When triclinic Al1 Ga1 Se3 Te1 Zn1 (space group #1) is calculated with GW (G0W0 from r²SCAN), the theoretical energy gap is 2.96 eV.
When rhombohedral Al4 As5 B1 (space group #160) is calculated with r2SCAN, the theoretical energy gap is 0.64 eV.
We ran LDA on hexagonal As1 Pd1 Y1 (space group #187) and found that its theoretical energy gap is 0.00 eV.
When tetragonal ordered ZnSn$_{0.5}$Si$_{0.5}$As$_{2}$ (space group #121) (+0.8% biaxial strain in the (001) plane) is calculated with AM05, the theoretical energy gap is 0.00 eV.
When orthorhombic Mn1 Ni4 Pt1 (space group #65) (-1.5% uniaxial strain along [100]) is calculated with PBEsol, the theoretical energy gap is 0.00 eV.
We ran r²SCAN+D3(BJ) on monoclinic ordered Hf$_{0.5}$Zr$_{0.5}$Se$_{1.75}$Te$_{0.25}$ (space group #6) (remark: doubtful: the gap is so narrow that the bands may be crossed or inverted) and found that its theoretical energy gap is 0.14 eV.
When monoclinic ordered CsNa$_{1.5}$Li$_{0.5}$As$_{0.5}$P$_{0.5}$ (space group #6) is calculated with HSE06, the theoretical energy gap is 0.93 eV.
We ran HSE06+D3 on trigonal As2 Bi4 Se3 (space group #164) and found that its theoretical energy gap is 0.75 eV.
When orthorhombic Pd1 Pt1 Ti2 (space group #65) is calculated with HSE06, the theoretical energy gap is 0.00 eV.
We ran HSE06 on InGaAl2N4 (space group Amm2) (-0.5% biaxial strain in the (001) plane) and found that its theoretical energy gap is 2.90 eV.
We ran LDA on cubic O4 Pb1 Sr3 (space group #221) (on the lattice of Sr3CaO4) and found that its theoretical energy gap is 1.35 eV.
When trigonal O6 Pb1 Ru1 Te1 (space group #149) (+1% biaxial strain in the (0001) plane) is calculated with LAK, the theoretical energy gap is 0.56 eV.
When monoclinic ordered K$_{1.5}$Na$_{0.5}$HOCl (space group #6) is calculated with HSE06, the theoretical energy gap is 5.43 eV.
We ran HSE06 on tetragonal Ba1 Ca2 La1 Pt1 (space group #123) (on the lattice of BaSrCa2Pt) and found that its theoretical energy gap is 0.00 eV.
When InB3Sb4 (space group Cm) is calculated with HISS (remark: doubtful), the theoretical energy gap is 0.26 eV.
We ran HSE06 on cubic Na$_{3}$Sb (space group #225) (+0.5% uniaxial strain along [001]) and found that its theoretical energy gap is 1.08 eV. In experiments on Na3Sb (hexagonal, Na3As type, P63/mmc), the band gap is 1.1 eV (n-type).
When trigonal Al5 As2 In1 P4 (space group #156) is calculated with evGW0@r²SCAN, the theoretical energy gap is 1.26 eV.
When Mg4Rh3Ni (space group R-3m) is calculated with HSE06, the theoretical energy gap is 0.00 eV.
When orthorhombic Cd1 Cu2 Pb1 S2 Te2 (space group #42) (at 2 GPa) is calculated with HSE12s, the theoretical energy gap is 0.00 eV.
When tetragonal La1 Nb1 O8 Si2 (space group #82) is calculated with DSH+SOC, the theoretical energy gap is 4.87 eV.
When hexagonal As1 Ni1 Y1 (space group #186) (on the lattice of YPdAs) is calculated with mBEEF, the theoretical energy gap is 0.00 eV.
We ran HSE06 on monoclinic Co1 Ir2 Zr1 (space group #12) and found that its theoretical energy gap is 0.00 eV.
We ran r2SCAN on trigonal Ge1 O6 Se1 Sr1 (space group #149) (on the lattice of SrGeTeO6) and found that its theoretical energy gap is 2.80 eV.
When tetragonal Mg2 Sc1 Sn1 (space group #123) (+2.4% biaxial strain in the (001) plane, other dimensions held) is calculated with WC, the theoretical energy gap is 0.00 eV.
We ran optPBE-vdW on Zr4NiCu (space group Cmmm) and found that its theoretical energy gap is 0.00 eV.
When Mo2WB2 (space group P4/mbm) is calculated with HISS+SOC, the theoretical energy gap is 0.00 eV.
When CsRbIBr (space group Imm2) is calculated with rVV10, the theoretical energy gap is 3.21 eV.
When BaCaAuAs (space group F-43m) is calculated with HSE12s, the theoretical energy gap is 0.73 eV.
We ran OFR2 on trigonal Ge1 S1 (space group #156) (+2% biaxial strain in the (0001) plane, other dimensions held) and found that its theoretical energy gap is 0.71 eV. In experiments on unstrained Ge1 S1 (Pnma), the band gap is 1.8 eV (300 K).
When trigonal C2 La1 N1 Y2 (space group #164) (+2% biaxial strain in the (0001) plane) is calculated with HSE06, the theoretical energy gap is 0.00 eV.
When monoclinic ZrO2 (space group P21/c) is calculated with HSE06, the theoretical energy gap is 5.22 eV. Experiment gives ZrO2 (P21/c) a band gap of 5.83 eV (monoclinic, direct).
We ran MS2 on RbKSeS (space group P3m1) and found that its theoretical energy gap is 1.55 eV.